DFT results

gas-phase dissociative ionization e⁻ + EtCOMe → CH3CH2CO⁺ + CH3 + 2 e⁻, parent molecule: 2-butanone by PBE0-D3(BJ)//ωB97X-D3(BJ) → thermochemical threshold at 0 K 10.36 eV
aqueous hydrolysis step [VO2F2]⁻ + H2O → [VO2F2(OH)]²⁻ + H⁺ by LC-ωPBE-D3(BJ)/SMD//B3LYP-D4 with no outer waters and a literature proton hydration energy (remark: the same calculation in ωB97M-V/SMD missed its lab check; the method's mean absolute error on like measurements is 4.1 log units) → pK_a at 25 °C 19.0
chlorine transfer from adsorbed bis(cyclopentadienyl)scandium chloride to adsorbed AlCl2 giving surface-bound ScCp2 and AlCl3 on Al3Sc(111) terminated by aluminum and scandium by r2SCAN+rVV10//rev-vdW-DF2 (remark: the same calculation in rev-vdW-DF2 missed its lab check) → activation energy Ea (reference: reactants adsorbed separately) 0.49 eV
scission of a ring bond in cyclo[C(CH2CH3)(O)CCCHCHCH]*, yielding CH3CH2C(O)CCCHCHCH*, on Mo(321) by rev-vdW-DF2 (remark: this method missed its lab check) → activation energy from the adsorbed reactant 0.40 eV
pristine tungsten (110) substrate, C atom (bonded to H and 2 C, and to W of the surface; C-C 1.43 to 1.46 Å, C-surface W 2.52 Å; one of 3 alike) of intact adsorbed benzene, coverage 0.88 per nm² by PBEsol ΔSCF on r2SCAN+rVV10 geometries (remark: its lab check passed, but had no case like this) → C 1s core-level binding energy relative to EF (calibrated against one experimental peak) 284.62 eV
wurtzite Al0.67Sc0.33N with Ca on 6.25% of the cation sites and compensating vacancies on 2.08% of the N sites, stress-free, one quasi-random Al29Sc16Ca3N47 cell, uniform polarization reversal through the layered hexagonal structure by r2SCAN+rVV10 → average anion displacement during polarization switching, measured against the cations 0.919 Å, effective charge of an anion over its travel -3.07 e
CF2 adsorption complex on clean Rh(111), coverage 1.01 per nm², intact by vdW-DF2 (remark: the same calculation in r2SCAN+rVV10 missed its lab check) → adsorption energy, negative when adsorption is favourable -2.16 eV
low-density a-InGaZnO4 (ρ = 4.75 g/cm³), 10 O atoms (those within 4 Å of the defect) at an O vacancy holding two H (charge 0; as two H on metals; the missing O was bonded to 2 In and 1 Ga; nearest metals Ga at 1.9 Å, In at 2.3 Å, In at 2.3 Å, In at 3.5 Å and Zn at 4.0 Å) by r2SCAN meta-GGA (remark: not checked against measurements; a learned potential made the glass) → average defect-induced change in the initial-state O 1s binding energy of the same atoms 0.05 eV
amorphous Ga2O3, O atom (bonded to 3 Ga; 2.32 Å from the defect) at an O vacancy holding two H (charge 0; as two H on metals; the missing O was bonded to 3 Ga; nearest metals Ga at 1.7 Å, Ga at 1.9 Å, Ga at 2.1 Å, Ga at 2.9 Å and Ga at 3.2 Å) by r2SCAN meta-GGA (remark: not checked against measurements; a learned potential made the glass; with the core hole its sign may differ) → initial-state O 1s core-level binding energy shift relative to the O average in the defect-free film 0.40 eV, initial-state ΔBE(O 1s) vs. the same atom without the defect -0.17 eV
otherwise H-covered Si(001)-2×1, band of the umbrella of SiH3 bonded to Ge (2 modes per cell) at the reacting site after the step Si2H6(g) → SiH3* + SiH3* (at the two atoms of one dimer (bare Ge and bare Ge)), 2.4 nm² cell by DFT (PBEsol) (remark: the product may have lower forms) → mean harmonic wavenumber weighted by IR intensity 799 cm-1
a free-standing (100) film of 8 cation layers cut from tetragonal (P42/nmc) HfO2, indexed on a 3.6 × 3.6 × 5.2 Å cell, bare by LDA on r2SCAN+rVV10 geometries (remark: not checked against measurements) → E_rel of the parent crystal (reference: bulk monoclinic P21/c) 114.6 meV per cation
periclase (magnesium monoxide), Pb substitutional on Mg by r2SCAN with HSE06 band edges (remark: a further charge may be stable) → most positive stable charge 2 e, lowest stable defect charge state 0.00 e
Ta(NtBu)(NEtMe)3 adsorbed on α-cristobalite SiO2(101) with 4.9 single silanols per nm², coverage 0.61 per nm², intact by r2SCAN+rVV10 → energy cost of deforming the surface to its adsorbed geometry 0.21 eV, adsorbate distortion energy 0.15 eV, interaction energy between the distorted adsorbate and distorted surface -1.49 eV, nonlocal dispersion contribution to the adsorption energy -0.65 eV
otherwise H-passivated 4H-SiC(000-1) surface with bilayer-high steps, reaction Cl* + H* → HCl(g) (recombinative desorption) at an atom of a step's edge and a top atom bonded to it (Si-Cl and C-H), 2.62 nm² cell by r2SCAN+rVV10 (remark: this method missed its lab check on barriers; the saddle may be that of another motion) → reaction barrier 3.70 eV, reverse barrier from the adsorbed products 0.10 eV, overall activation energy, largest rise from any state to a later one, with desorption included 3.96 eV
aqueous cleavage of the Si-O bond of Si(CH3)3-OSi(OH)3 (a cluster model of a silylated oxide or low-k film) by HF with H3O⁺, 3 further explicit waters, etchant at 1 mol/L, its parts already together, direct path with no adduct by r2SCAN-D4/SMD//B3LYP-D4 (remark: this method missed its lab check) → largest free energy barrier at 25 °C measured from the reactants or any preceding minimum 95.6 kJ mol⁻¹, log₁₀(k_TST/s⁻¹) per bond (25 °C, [preassociated etchant] = 1 M) -4.0
W(100) substrate with a pseudomorphic Pd coating, 2 monolayers by r2SCAN+rVV10 (remark: the slab's magnetism may be an artefact) → work function Φ 4.44 eV, d_min between first-ML atoms and substrate W 2.62 Å, QTAIM (Bader) charge per atom of the first layer -0.45 e, absolute value of the Hirshfeld-projected spin moment per atom, top layer 0.00 Bohr magnetons, top-layer d-band centroid relative to the Fermi energy -1.86 eV
MnP-type nickel monosilicide, vacancy-mediated Pd diffusion on the Ni sublattice, path: the lowest for long-range travel by DFT (PBEsol) (remark: not checked against measurements) → diffusion barrier 2.55 eV
dinickel silicide (Pnma, #62), migration of the O interstitial, in the fastest direction, along [010], under 1 bar each of H2O and H2, as if the solution stayed dilute and no compound formed by r2SCAN+rVV10 + harmonic transition-state theory on rescaled r2SCAN geometries and vibrations (remark: not checked against measurements) → base-10 logarithm of the permeability in atoms per meter per second at 100 °C -25.5, base-10 logarithm of the permeability in atoms per meter per second at 400 °C -5.3, base-10 logarithm of the permeability in atoms per meter per second at 800 °C 4.3
Mg-Si co-doped wurtzite AlN with 8.33% Mg and 8.33% Si on the cation sites, (0001) film at -1% biaxial strain, one quasi-random Al40Mg4Si4N48 cell by r2SCAN+rVV10 (remark: this method missed its lab check) → piezoelectric coupling coefficient kt^2 5.1 %
Ga-doped wurtzite Al0.75Sc0.25N with Ga on 16.7% of cation sites, (0001) film at -1% biaxial strain, one quasi-random Al28Sc12Ga8N48 cell by DFT (PBEsol) (remark: not checked against measurements) → unit-cell parameter a 3.200 Å, lattice constant c 5.100 Å
gas-phase dissociative ionization e⁻ + SiCl3(StBu) → SiCl3⁺ + StBu + 2 e⁻ by ωB97M-V//ωB97X-D3(BJ) (remark: not checked against measurements) → thermochemical threshold at 0 K 11.55 eV
gaseous NiHF, name: fluorohydridonickel by ωB97X-D3(BJ) → ZPE correction 0.181 eV
elementary step SiH2Br* → SiH2* + Br* on Si-terminated MoSi2(10-11) (hexagonal phase) by rev-vdW-DF2 (remark: not checked against measurements; the surface itself rearranges) → ΔrE for separately adsorbed species -0.71 eV
the (11-21) twin boundary in WC-type TaN by r2SCAN meta-GGA (remark: not checked against measurements) → grain boundary formation energy 2.446 J m⁻², area-normalised excess volume 0.28 Å